With vdW-DF2, we obtain for CdAgZn2 [Fm-3m] (remark: doubtful: it includes the strain energy of another functional's geometry) a ΔH_mix relative to AgZn (Pm-3m) and CdZn (Pm-3m) of 13.73 meV atom⁻¹.